First-principles data

1. rhombohedral sodium (space group R3̄m, no. 166): PBEsol calculated band gap 0.00 eV [experimental value: Na (phase not stated): band gap 0 eV (a metal, no gap)]
2. tetragonal CaCuF₄ (space group I4/mcm, no. 140): PBE largest spin moment on one atom 0.714 μB
3. tetragonal HfO₄Si (space group P4/nbm, no. 125): HSE06@PBE calculated smallest direct gap 6.143 eV
4. monoclinic Ge₂O₆Sn (space group C2/c, no. 15), bismuth incorporated on the tin sublattice (Bi_Sn), 1 in every 4 substituted: PET-OMat-S+D3(BJ) (machine-learned potential) substitution energy 2.28 eV
5. M-yttrium tantalate (space group C2/c, no. 15), (010) surface, 5.5-Å-thick slab: PBE ionization potential 7.07 eV
6. alpha-cristobalite GeO2 (space group P41212), (100) surface, 5.0 Å film: PBE ionization potential 8.39 eV
7. orthorhombic AlGaPSb (space group Pmm2, no. 25), neutral copper at an interstitial site (Cuᵢ), 32-atom supercell, referenced to the pure elements: PBE (remark: doubtful: it includes the strain energy of another functional's geometry) defect formation energy 1.66 eV
8. InGaO3 (space group R3c): PET-MAD-S 1.6+D3(BJ) (machine-learned potential) energy of mixing from Ga2O3 and In2O3 in the R-3c structure 17.38 meV/atom